With band alignment (HSE06, as a correction to r2SCAN+rVV10), we obtain for a (101)-oriented GdBiSe3 surface (space group Pnma, No. 62) (against: GaAs) a ΔE_c relative to GaAs (HSE06, most stable surface) of -0.34 eV, a hole barrier height Φ_h from GaAs (HSE06, most stable facet) of 0.82 eV and a minimum band offset relative to GaAs (HSE06) of -0.34 eV.
Calculations on a (100)-oriented BiCrO3 surface (space group Pnma, No. 62) with band alignment (HSE06, as a correction to r2SCAN+U+rVV10) (remark: about 0.8 eV more on a face of like energy) yield a ΔE_c relative to GaAs (HSE06, most stable surface) of 1.35 eV.